Simulation summary

Task: estimate the HSE06-D3(BJ)//r²SCAN+rVV10 result for the etch step (*NH)SiF2(CH3) + HCl(g) → *NH2 + SiClF2(CH3)(g) (HCl breaking the last Si-N back bond) on (101) surface of α-cristobalite SiO$_{2}$ with a single-silanol density of 4.9 nm⁻² (1.63 nm² cell) (remark: the saddle covers only a later part of the step).
Answer: calculated energy gap E$_{g}$ of the thin slab with its surface states at the transition state 6.46 eV